Simulation summary

r2SCAN predicts that Mg2Ru12P7 [P-6] has an interband contribution to ε_2 at 0.5 eV of 29, an interband contribution to ε_2 at 0.75 eV of 37, an interband contribution to ε_2 at 1 eV of 33, an interband contribution to ε_2 at 1.25 eV of 32, an interband contribution to ε_2 at 1.5 eV of 31 and an interband contribution to ε_2 at 2 eV of 24.
r2SCAN predicts that monoclinic RuWB [C2/m] has an interband contribution to ε_2 at 0.5 eV of 47, an interband contribution to ε_2 at 0.75 eV of 38, an interband contribution to ε_2 at 1 eV of 37, an interband contribution to ε_2 at 1.25 eV of 28, an interband contribution to ε_2 at 1.5 eV of 23 and an interband contribution to ε_2 at 2 eV of 26.
r2SCAN predicts that tetragonal InPd₄La₂P₃ [P-4m2] has an interband contribution to ε_2 at 0.5 eV of 78, an interband contribution to ε_2 at 0.75 eV of 35, an interband contribution to ε_2 at 1 eV of 23, an interband contribution to ε_2 at 1.25 eV of 16, an interband contribution to ε_2 at 1.5 eV of 12 and an interband contribution to ε_2 at 2 eV of 14.
r2SCAN predicts that orthorhombic InZr₃S [Cmcm] has an interband contribution to ε_2 at 3 eV of 14 and an interband contribution to ε_2 at 5 eV of 7.6.
r2SCAN gives tetragonal Al₂Pt₂Ni₂MnTi [P-4m2] an interband contribution to ε_2 at 0.5 eV of 40, an interband contribution to ε_2 at 0.75 eV of 26, an interband contribution to ε_2 at 1 eV of 17, an interband contribution to ε_2 at 1.25 eV of 16, an interband contribution to ε_2 at 1.5 eV of 19 and an interband contribution to ε_2 at 2 eV of 19.
r2SCAN gives monoclinic PdSc₆P₂S₃ [C2/m] an interband contribution to ε_2 at 3 eV of 7.4 and an interband contribution to ε_2 at 5 eV of 8.6.
r2SCAN gives CaAgGa6 [P4/mmm] an interband contribution to ε_2 at 3 eV of 20 and an interband contribution to ε_2 at 5 eV of 4.7.
r2SCAN gives tetragonal SnIr₂LaAs [P4/nmm] an interband contribution to ε_2 at 3 eV of 12 and an interband contribution to ε_2 at 5 eV of 9.5.
r2SCAN predicts that orthorhombic AuPtSc₂ [Amm2] has an interband contribution to ε_2 at 0.5 eV of 76, an interband contribution to ε_2 at 0.75 eV of 60, an interband contribution to ε_2 at 1 eV of 40, an interband contribution to ε_2 at 1.25 eV of 25, an interband contribution to ε_2 at 1.5 eV of 15 and an interband contribution to ε_2 at 2 eV of 13.
r2SCAN predicts that tetragonal Ga₃InPt₄Ca₂ [P-4m2] has an interband contribution to ε_2 at 0.5 eV of 96, an interband contribution to ε_2 at 0.75 eV of 59, an interband contribution to ε_2 at 1 eV of 43, an interband contribution to ε_2 at 1.25 eV of 31, an interband contribution to ε_2 at 1.5 eV of 23 and an interband contribution to ε_2 at 2 eV of 17.
r2SCAN gives orthorhombic Zn₅Cu₆ [Immm] an interband contribution to ε_2 at 0.5 eV of 72, an interband contribution to ε_2 at 0.75 eV of 44, an interband contribution to ε_2 at 1 eV of 31, an interband contribution to ε_2 at 1.25 eV of 29, an interband contribution to ε_2 at 1.5 eV of 19 and an interband contribution to ε_2 at 2 eV of 8.3.
r2SCAN predicts that orthorhombic Zn₄Au₄Ca₃ [Immm] has an interband contribution to ε_2 at 3 eV of 5.3 and an interband contribution to ε_2 at 5 eV of 5.1.